Calculated properties

When TcMo$_2$Si (P4$_2$/mmc, No. 131) is calculated with DFT (r2SCAN), the calculated E$_g$ is 0.00 eV.

When a (111) slab of PbTi$_6$Te (Pm$\bar{3}$, No. 200) is calculated with r2SCAN+rVV10, the work function Φ is 3.75 eV.

When Bi$_{11}$La$_{13}$O$_{24}$Se$_{12}$ (Amm2, No. 38) is calculated with hybrid DFT (HSE06), the calculated E$_g$^SOC is 2.54 eV.

When wurtzite CdS (P6$_3$mc, No. 186) is calculated with r2SCAN+rVV10, the lattice contribution to the thermal conductivity at 300 K, maximized over direction (Boltzmann equation, r2SCAN functional) is 11.28 W/(m K).

When RuTeS (P2$_1$3, No. 198) (temperature: 300) is calculated with Boltzmann equation in PET-MAD, on a structure that the potential relaxed and DFT didn't, the relative coherence contribution to the lattice thermal conductivity at 300 K (BTE, machine-learned potential) is 0.73 %, the four-phonon scattering rate normalized to the total rate for heat-carrying phonons at 300 K (BTE with MLP force constants) is 1.5 %, the mean free path above which phonons carry half of the heat at 300 K (Boltzmann transport, machine-learned potential) is 100.7 nm, the lattice thermal conductivity κ$_a$ at 300 K (Boltzmann transport, ML potential) is 13.93 W/(m K), the κ$_{ph}$,b (300 K, MLIP + BTE) is 13.93 W/(m K) and the κ$_L$,c(300 K) from MLIP + phonon BTE is 13.93 W/(m K).

We ran vdW-DF3-opt2 on WNb$_2$Te$_3$S$_6$ (Pmc2$_1$, No. 26) and found that its D$_{calc}$ is 5.81 g/cm3, its decomposition energy (negative if stable) is 75 meV/atom and its density of states at the Fermi level is 0.67 per eV per atom.

When a (100) slab of ZnMgBr$_4$ (Cmcm, No. 63) is calculated with DFT (r2SCAN), the surface energy γ is 0.13 J m-2.

When InCd$_2$AgS$_4$ (Cm, No. 8) is calculated with hybrid DFT (HSE06), the minimum direct CB1–CB2 splitting near the CBM (HSE06, up to 5 eV) is 1.31 eV.

We ran DFT (PBEsol) on Zr$_2$ScN$_3$ (P$\bar{3}$m1, No. 164) and found that its D$_{calc}$ is 6.44 g/cm3, its decomposition energy (negative if stable) is 9 meV/atom and its density of states at the Fermi level is 0.27 per eV per atom.

We ran DFT (r2SCAN) on NiCo$_3$ (P6$_3$/mmc, No. 194) and found that its magnetization M is 1.51 μB/atom.

We ran DFT (r2SCAN) on Ag2Mo3O9 (P-3m1) and found that its magnetization M is 0.00 μB/atom.

When Ba$_2$PI (R$\bar{3}$m, No. 166) is calculated with G0W0 from r2SCAN, the minimum direct gap from r²SCAN-based G₀W₀ is 2.36 eV and the difference between the direct and fundamental band gaps (G0W0 from r2SCAN) is 0.00 eV.